Formula  Symmetry  System  Theory  E_form [eV/atom]  experiment
CaPtAl2  Cmcm  -  DFT-PBE  -0.85  -
Ba2PtAu  Fm-3m  no spin  DFT-PBE  -0.72  -
Y-Ni-Sn compound Y₅Ni₂Sn  #140  -  DFT (r2SCAN)  -0.46  -
SmSc(BO3)2  R-3  -  DFT (r2SCAN)  -3.29  -
NiIn2  Cmcm  -  DFT (r2SCAN)  -0.18  -
scandium oxyiodide  #12  -  HSE06+D3  -2.78  -
kyawthuite (bismuth antimonate)  -  -  optB86b-vdW  -1.49  -
Pt₂B (platinum boride)  #194  -  r2SCAN+rVV10  -0.19  -
Cs5GdO4  I-4  -  DFT (r2SCAN)  -1.73  -
gallium monophosphide  -  -  hybrid DFT (HSE06)  -0.52  formation enthalpy -102 kJ/mol (cubic)
α-zinc(II) sulfate  -  -  r2SCAN+rVV10  -1.61  formation enthalpy -978.2 kJ/mol (orthorhombic, 298 K)
Lu-Y-Pt-Pb compound Lu₃Y₂Pt₂Pb  #121  -  DFT (r2SCAN)  -0.95  -
ThN₂H₂  #14  -  r2SCAN+rVV10  -1.07  -
Hf₂PS₂  #166  -  DFT (r2SCAN)  -1.62  -
K2PtBr6  P4/mnc  -  r2SCAN+rVV10  -1.15  K2PtBr6 (Fm-3m): formation enthalpy -1033.4 kJ/mol (single crystal, 298 K)
Rb₂SrHgF₆ (rubidium strontium mercury fluoride)  #14  -  DFT (LDA)  -2.87  -
ordered ZnTe₀.₂Se₀.₈  #119  -  r2SCAN+rVV10  -0.76  -
NeWS2  P-6m2  -  r2SCAN+rVV10  -0.68  -
platinum monoboride  #187  -  r2SCAN+rVV10  0.09  -
Rb2Na3AlO4  C2  -  DFT (r2SCAN)  -1.94  -
Y₄Te₃S₄  #12  -  DFT (r2SCAN)  -1.98  -
TlBi2O2Cl5  C2/m  -  HSE06+D3  -1.13  -
Ir₂ZnB (iridium zinc boride)  #194  -  DFT (r2SCAN)  -0.28  -
MgSi2B2O8  Pnma  -  DFT (r2SCAN)  -2.83  -
LiAsSe₂  #9  -  r2SCAN+rVV10  -0.64  -
Ho-Ru-Pt compound Ho₂RuPt  #71  -  DFT (r2SCAN)  -0.91  -
K₄Mo₃O₁₂H₂  #1  -  DFT (r2SCAN)  -2.04  -
AcPaO₄ (actinium protactinium oxide)  #88  -  DFT (r2SCAN)  -3.89  -
ScInF₆ (scandium indium fluoride)  #149  -  r2SCAN+rVV10  -3.41  -
Ca-Al compound CaAl₄  #139  -  DFT-PBE  -0.19  -
K₃Au₃As₂ (potassium gold arsenide)  #166  -  r2SCAN+rVV10  -0.54  -
LiPaO₃ (lithium protactinium oxide)  #166  -  r2SCAN+rVV10  -3.43  -